First-principles data

Sc6MgZnO2 [Fm-3m], +1.6% biaxial strain in the (110) plane, other dimensions held by HSE06 → DOS within ~0.2 eV of EF 0.429 states/eV per atom, strain energy Es 6.654 meV per atom, avg. in-plane stress (+ = tension) 3.694 GPa